DFT results

- m-ZrO2, Nb_Zr-N_O complex, charge -1, spin 1/2, on the O site with 4 Zr at a mean 2.21 Å, about C1 symmetry, nucleus: Zr with 6 O at 2.07 to 2.31 Å and 1 N at 2.19 Å, 3.34 Å from the atom with the most spin: r2SCAN on HSE06 geometries (remark: hardly checked against measurements for such a metal; the isotropic part lacks core polarization; in a test radical the isotropic part was over 25% off the all-electron value) ⁹¹Zr dipolar hyperfine term T (A∥ = a_iso + 2T) -0.91 MHz
- an O vacancy near the interface of amorphous SiO2 on β-Ga2O3(010), 2.4 Å into the β-Ga2O3 from interface 1, at a site bonded to 4 Ga: TASK (remark: one site in one model; the same calculation in HSE06 missed its lab check) effective electron correlation energy, U_eff, of the defect in charge state +1 -0.76 eV
- alpha-GaN, F_i-Li_Ga complex, charge -2, spin 1/2, about Cs symmetry, nucleus: N with 3 Ga at 1.88 to 1.93 Å, with the most spin: r2SCAN on HSE06 geometries (remark: in a test radical the isotropic part was over 25% off the all-electron value) isotropic part of the nitrogen-14 hyperfine tensor 60.6 MHz, ¹⁴N anisotropic hyperfine constant b (A∥ = a + 2b) 38.6 MHz
- the reaction AlH(CH3)2* → Al(CH3)2* + H* on Al/Ni-terminated NiAl(110) precovered with 1.2 iPr-dad per nm², 1.64 nm² cell, iPr-dad: 1,4-diisopropyl-1,4-diazabutadiene: optB88-vdW//rev-vdW-DF2 (remark: this method puts whole depositions too far uphill) reaction energy for separately adsorbed reactants and products -0.07 eV
- tetragonal indium aluminum phosphide (InAlP2) [P-4m2], Ti_Al center: DD-RSH-CAM (remark: this method missed its lab check on levels) 300 K emission peak width (FWHM) for capture of a VBM hole by the -1 charge state 0.24 eV
- amorphous In-Ga-Zn oxide (In:Ga:Zn = 1:2:1), O atom (neighbours Ga at 1.95 Å (which has 4 O), Ga at 1.95 Å (4 O), In at 2.25 Å (5 O), Zn at 2.32 Å (4 O); 1.58 Å from the defect) at an O vacancy (charge +2; the missing O was bonded to 1 In, 1 Ga and 1 Zn; nearest metals Ga at 1.9 Å, Zn at 2.1 Å, In at 3.0 Å, In at 3.1 Å and In at 3.4 Å), 1 eV broadening, energy scale calibrated to ZnO's measured peak: r2SCAN with half a core hole (remark: such values missed their lab check; a learned potential made the glass; the structure isn't a minimum in HSE06; includes a lasting rearrangement of the glass) onset energy of the oxygen K-edge NEXAFS spectrum at the 0.25 Mb level 531.94 eV, O K-edge XAS intensity-weighted average energy (IWAE, 528–548 eV) 538.42 eV, O K-edge XAS peak position (1st of 3 peaks) 534.5 eV, energy of the 2nd of 3 maxima in the oxygen K-edge X-ray absorption spectrum 537.5 eV, energy of the 3rd of 3 peaks in the O K-edge XAS spectrum 542.4 eV
- cubic sodium chloride (NaCl) [Fm-3m], shear plane (110), shear direction [1-10], remaining stresses zero: RPBE (remark: past the first instability in r2SCAN) shear stress (true) at 14.9% applied shear strain 1.38 GPa, shear stress (true) at 15.8% applied shear strain 1.41 GPa, shear stress (true) at 16.6% applied shear strain 1.44 GPa, shear stress (true) at 17.5% applied shear strain 1.45 GPa, shear stress (true) at 18.4% applied shear strain 1.47 GPa, shear stress (true) at 19.2% applied shear strain 1.48 GPa
- single platinum adatom at the B-type step edge, with its triangular microfacet, on palladium (111): transition-state theory on RPBE with PBEsol's prefactor (remark: the same calculation in r2SCAN+rVV10 missed its lab check on barriers; the adatom is metastable, as it's lower once it enters or rearranges the surface; the slab's magnetism may be an artefact) Γ_hop per path for step descent at 25 °C 100 s⁻¹, Γ_hop per path for step descent at 100 °C 12000 s⁻¹, Γ_hop per path for step descent at 250 °C 2.6e+06 s⁻¹, Γ_hop per path for step descent at 400 °C 5.3e+07 s⁻¹